Calculated properties

compound & method & result \\
\hline
Fm-3m RbCl(100) on P21/c ZrO2(11-1) & r2SCAN+rVV10 with HSE06 band edges & valence-band offset (RbCl minus ZrO$_{2}$) -0.207 eV; conduction-band offset (RbCl minus ZrO$_{2}$) 0.884 eV \\
Fm-3m RbCl(110)/R-3m RbLaO$_{2}$(10-14) & r2SCAN+rVV10 with HSE06 band edges & valence-band offset (RbCl minus RbLaO$_{2}$) -2.09 eV; conduction-band offset (RbCl minus RbLaO$_{2}$) -0.548 eV \\
Fd-3m MgIn$_{2}$S$_{4}$(100)/P4$_{2}$/mmc PtS(101) & r2SCAN+rVV10 with HSE06 band edges & valence-band offset (MgIn$_{2}$S$_{4}$ minus PtS) -1.23 eV; conduction-band offset (MgIn$_{2}$S$_{4}$ minus PtS) -0.0674 eV \\
Cmc21 Bi2SiO5(100) on P63mc GaN(11-20) & r2SCAN+rVV10 with HSE06 band edges & valence-band offset (Bi$_{2}$SiO$_{5}$ minus GaN) -0.831 eV; conduction-band offset (Bi$_{2}$SiO$_{5}$ minus GaN) -0.293 eV \\
P-3m1 HfS$_{2}$(0001)/P4$_{2}$/mmc PtS(110), lattice match 2 & r2SCAN+rVV10 with HSE06 band edges & valence-band offset (HfS$_{2}$ minus PtS) -1.32 eV; conduction-band offset (HfS$_{2}$ minus PtS) -1.04 eV \\
Fm-3m Na$_{2}$S(111)/F-43m ZnSe(110) & r2SCAN+rVV10 with HSE06 band edges & valence-band offset (Na$_{2}$S minus ZnSe) -0.202 eV; conduction-band offset (Na$_{2}$S minus ZnSe) 1.04 eV \\
Fd-3m La$_{2}$Hf$_{2}$O$_{7}$(110)/I-42d CuAlS$_{2}$(110) & r2SCAN+rVV10 with HSE06 band edges & valence-band offset (La$_{2}$Hf$_{2}$O$_{7}$ minus CuAlS$_{2}$) -1.51 eV; conduction-band offset (La$_{2}$Hf$_{2}$O$_{7}$ minus CuAlS$_{2}$) 1.25 eV \\
P6$_{3}$mc AlN(0001)A/P-3m1 SrMg$_{2}$N$_{2}$(0001) & r2SCAN+rVV10 with HSE06 band edges & valence-band offset (AlN minus SrMg$_{2}$N$_{2}$) -1.85 eV; conduction-band offset (AlN minus SrMg$_{2}$N$_{2}$) 0.847 eV \\
Fm-3m Li$_{2}$S(110)/I-42d ZnSiAs$_{2}$(110) & r2SCAN+rVV10 with HSE06 band edges & valence-band offset (Li$_{2}$S minus ZnSiAs$_{2}$) -2.48 eV; conduction-band offset (Li$_{2}$S minus ZnSiAs$_{2}$) 0.153 eV \\
C2/m HgCdO$_{2}$(100)/F-43m CdTe(110) & r2SCAN+rVV10 with HSE06 band edges & valence-band offset (HgCdO$_{2}$ minus CdTe) -1.30 eV; conduction-band offset (HgCdO$_{2}$ minus CdTe) -0.739 eV \\
Fm-3m CaF$_{2}$(111)/P-3m1 Mg$_{3}$Sb$_{2}$(0001) & r2SCAN+rVV10 with HSE06 band edges & valence-band offset (CaF$_{2}$ minus Mg$_{3}$Sb$_{2}$) -6.93 eV; conduction-band offset (CaF$_{2}$ minus Mg$_{3}$Sb$_{2}$) 2.05 eV \\
Fm-3m LiF(100)/I4$_{1}$/a BaWO$_{4}$(001) & r2SCAN+rVV10 with HSE06 band edges & valence-band offset (LiF minus BaWO$_{4}$) -1.42 eV; conduction-band offset (LiF minus BaWO$_{4}$) 4.21 eV \\
Fm-3m LiBr(100) on P6/mmm Li3N(11-20), fit 2 & r2SCAN+rVV10 with HSE06 band edges & valence-band offset (LiBr minus Li$_{3}$N) -2.97 eV; conduction-band offset (LiBr minus Li$_{3}$N) 1.16 eV \\
P4/nmm NaMgAs(101)/P-1 HfZrO$_{4}$(110) [baddeleyite (110)] & r2SCAN+rVV10 with HSE06 band edges & valence-band offset (NaMgAs minus HfZrO$_{4}$) 3.09 eV; conduction-band offset (NaMgAs minus HfZrO$_{4}$) -0.526 eV \\
Fm-3m ThO$_{2}$(111)/P4$_{2}$/nmc HfO$_{2}$(100) & r2SCAN+rVV10 with HSE06 band edges & valence-band offset (ThO$_{2}$ minus HfO$_{2}$) 0.0512 eV; conduction-band offset (ThO$_{2}$ minus HfO$_{2}$) -0.222 eV \\
P-3m1 MgBr$_{2}$(0001)/P4$_{2}$/mnm SnO$_{2}$(100) & r2SCAN+rVV10 with HSE06 band edges & valence-band offset (MgBr$_{2}$ minus SnO$_{2}$) 1.17 eV; conduction-band offset (MgBr$_{2}$ minus SnO$_{2}$) 3.78 eV \\
Fm-3m LiF(100) on Pnma SrHfO3(010) & r2SCAN+rVV10 with HSE06 band edges & valence-band offset (LiF minus SrHfO$_{3}$) -2.98 eV; conduction-band offset (LiF minus SrHfO$_{3}$) 3.13 eV \\
Cc Cu$_{2}$GeSe$_{3}$(010)/Fm-3m PbTe(110) & r2SCAN+rVV10 with HSE06 band edges & valence-band offset (Cu$_{2}$GeSe$_{3}$ minus PbTe) 0.176 eV; conduction-band offset (Cu$_{2}$GeSe$_{3}$ minus PbTe) 0.274 eV \\
P4$_{2}$/mnm ZnF$_{2}$(100)/Pnma CaSc$_{2}$O$_{4}$(001) & r2SCAN+rVV10 with HSE06 band edges & valence-band offset (ZnF$_{2}$ minus CaSc$_{2}$O$_{4}$) -2.12 eV; conduction-band offset (ZnF$_{2}$ minus CaSc$_{2}$O$_{4}$) -1.16 eV \\
P-3m1 MgI$_{2}$(0001)/I4/m Ga$_{2}$Te$_{5}$(100) & r2SCAN+rVV10 with HSE06 band edges & valence-band offset (MgI$_{2}$ minus Ga$_{2}$Te$_{5}$) -0.749 eV; conduction-band offset (MgI$_{2}$ minus Ga$_{2}$Te$_{5}$) 1.89 eV \\
Fm-3m LiF(100) on P4/nmm AcOCl(001) & r2SCAN+rVV10 with HSE06 band edges & valence-band offset (LiF minus AcOCl) -2.34 eV; conduction-band offset (LiF minus AcOCl) 3.81 eV \\
Fm-3m MgO(100)/P4/nmm NaMgAs(001) & r2SCAN+rVV10 with HSE06 band edges & valence-band offset (MgO minus NaMgAs) -2.97 eV; conduction-band offset (MgO minus NaMgAs) 1.97 eV \\
Fm-3m NaCl(100)/Fm-3m CaS(100) & r2SCAN+rVV10 with HSE06 band edges & valence-band offset (NaCl minus CaS) -2.65 eV; conduction-band offset (NaCl minus CaS) 0.637 eV \\
I4mm BaSrTi$_{2}$O$_{6}$(110) [perovskite (100)]/I4$_{1}$/a SrMoO$_{4}$(001) & r2SCAN+rVV10 with HSE06 band edges & valence-band offset (BaSrTi$_{2}$O$_{6}$ minus SrMoO$_{4}$) 1.86 eV; conduction-band offset (BaSrTi$_{2}$O$_{6}$ minus SrMoO$_{4}$) -0.0200 eV \\